Simulation summary

the (100) C3H3F3NNaO3S surface (Pnma) (outermost layer HF, subsurface 2 F) was studied in r2SCAN+rVV10, where its vertical relaxation of surface fluorine (negative towards the centre of the slab) equals -0.01 Å and its vertical relaxation of surface hydrogen (negative towards the centre of the slab) equals 0.02 Å.
Within DFT-HSE06, the (101) BaAgSeF surface (P4/nmm) (outermost layer Se, subsurface AgF, from the bulk band edges) is found to have an electron affinity of 3.08 eV.
Within r2SCAN+rVV10, the (0001) h-boron nitride surface (outermost layer BN, subsurface BN, from the bulk band edges) is found to have an electron affinity of 1.35 eV. Experimentally, BN (cubic, F-43m) has an electron affinity of -0.3 eV.
Within PBE0, Mg_Zn–Si_Ga in IGZO (P2/m) (atomically ordered alloy) is found to have a binding energy of the complex (Mg_Zn^{×} + Si_Ga^{•} → (Mg_Zn-Si_Ga)^{•}, isolated defects minus complex) of 0.04 eV.
Within r2SCAN+rVV10 with HSE06 band edges, the Tm_Ca defect in LiCaYBr6 (P-31c) (remark: further charges may be stable) is found to have a ZPL energy for hole capture by the 0 charge state of 4.38 eV, an E_rel (h⁺ capture at q = 0) of 0.49 eV, an average phonon energy for hole capture in charge state 0 of 27 meV, a lower bound on the HR factor for hole capture at charge 0 of 18.2, a classical hole capture barrier (q = 0) of 7.82 eV and an emission maximum assuming radiative hole capture by a center of charge 0 of 3.90 eV.
Within r2SCAN+rVV10 with HSE06 band edges, the N_S defect in rock-salt barium sulfide (Fm-3m) (remark: further charges may be stable) is found to have an unpaired-spin count for q = +2 of 1, an unpaired-spin count for q = 0 of 1 and an unpaired-spin count for q = -1 of 0.00.
The Nb_Mo defect in WMoTe2Se2 (P-6m2) (in the growth limit that most favours this defect) was studied in r2SCAN+rVV10 with HSE06 band edges, where its formation energy (EF = Eg/2) equals 0.35 eV.
the (001) MgCdTe2 surface (I-42d) (outermost layer Mg (out of MgCd), subsurface 2 Te and, on the other side, outermost layer Cd (out of MgCd), subsurface 2 Te) was studied in r2SCAN+rVV10, where its avg. surface energy γs equals 0.54 J/m^2, its energy of filled surface states above the top of the valence band equals 0.59 eV and its mean direction-averaged surface stress (tensile positive) equals -0.2 N/m.
C_O–Si_Hf in hafnia (Pca2_1) was studied in DFT-HSE06 (remark: the host may rearrange around C_O–Si_Hf(+6); C_O–Si_Hf(+6) may not be converged), where its M_tot (q = +6) equals 0 μB.
the (010) 6H-SrIrO3 surface (C2/c) (outermost layer half a layer of SrIrO, subsurface 2 O) was studied in DFT-r2SCAN, where its mean in-plane tensile surface stress equals 0.0 N/m.
Within DFT-HSE06, O on N's site next to a vacancy of Al in wurtzite AlN (P63mc) (remark: shallow levels aren't counted) is found to have a q_max (most positive stable charge) of 1 e and a min. stable charge state of -2 e.
The Ga_i defect in GaAl7O12 (R-3) was studied in r2SCAN with HSE06 band edges, where its luminescence band width at 300 K for capture of a hole by the defect with charge -1 equals 0.71 eV.